First-principles data

Q: What does r2SCAN give for yttrium cobalt germanide (Y₃Co₂Ge₇) (#65)?
A: The shear elastic modulus is 51 GPa and the Young's modulus is 132 GPa.

Task: estimate the r2SCAN result for intermetallic HgPb₄ (#87).
Answer: net magnetization 0.00 Bohr magnetons per atom